Calculated properties

Te (tellurium) [Cmmm, No. 65], (100) slab, 11.3 Å thick film by optB88-vdW (remark: doubtful) -> N(E) within ~0.2 eV of EF 0.556 states/eV per atom
Hf₂CO [R3̄m, No. 166], (101̄0) slab, 3.7 Å thick film by r²SCAN -> N(E) within ~0.2 eV of EF 0.577 states/eV per atom
Co₉Cu [Amm2, No. 38], (010) slab, 12.5 Å thick film by GGA-PBE -> N(E) within ~0.2 eV of EF 0.905 states/eV per atom, spin polarisation of the electronic states near the Fermi level -68.37 %, maximum local spin moment 1.935 Bohr magnetons
HfTiSi2 [P21/m], (110) surface, 9.0 Å film by PW91 -> N(E) within ~0.2 eV of EF 0.717 states/eV per atom
NaCl-type tin monophosphide, (001) slab, 22.4 Å thick film by GGA-PBE -> N(E) within ~0.2 eV of EF 0.406 states/eV per atom
PtPdSi₂ [P2₁/m, No. 11], (010) slab, 5.4 Å thick film by GGA-PBE -> N(E) within ~0.2 eV of EF 0.430 states/eV per atom
Co₂Pd [I4/mmm, No. 139], (110) slab, 9.4 Å thick film by GGA-PBE -> N(E) within ~0.2 eV of EF 1.039 states/eV per atom, spin polarisation of the electronic states near the Fermi level -73.44 %, maximum local spin moment 2.012 Bohr magnetons
MnCu₅ [P2/m, No. 10] by GGA-PBE -> N(E) within ~0.2 eV of EF 0.464 states/eV per atom, spin polarisation of the electronic states near the Fermi level -34.61 %, maximum local spin moment 3.289 Bohr magnetons